Simulation summary

Calculations on the band of the rock of CH2 bonded to C and Si (mixed with the rock of CH3 bonded to C; rock of CH2 bonded to two C; one mode per cell) at the reacting site after the step O-H* + Si(nPr)Cl3 → O-Si(nPr)Cl2* + HCl on α-cristobalite SiO2(101) with 4.9 single silanols per nm² (1.6 nm² cell) with r²SCAN+rVV10 (remark: such values missed their lab check in r2SCAN+rVV10; the product may have lower forms) yield a harm. freq. of 819 cm⁻¹ and a harmonic frequency with H replaced by D of 613 cm⁻¹.
Calculations on the band of the wag of BH2 bonded to Si (one mode per cell) at the reacting site after the step BH3(g) → BH2* + H* (at an adatom and the nearest rest atom (bare Si and bare Si)) on clean Si(111)-2×2 with adatoms (slab model with a cell area of 1.5 nm²) with DFT (PBEsol) (remark: the product may have lower forms) yield a harm. freq. of 774 cm⁻¹.